Calculated properties

compound; space group; theory; average K-site bond length (14 nearest neighbors) [angstrom]
K2BaCd2S4; C2/m; HSE06; 3.789